Calculated properties

crystal	case	theory	remark	mean angle subtended at a shared anion by adjacent octahedral cations [°]	largest deviation of α, β or γ from 90° [°]
Ca/Zr co-doped SrTiO₃ perovskite (4 Ca replacing Sr and 4 Zr replacing Ti per 8 f.u.)	space group P1, single quasi-random configuration, relaxed stress-free cell, referred to pseudocubic axes a ≤ b ≤ c	DFT-PBEsol	not checked against measurements; the perovskite cell's tilts and polarity may come from its cation order	154.4	0.7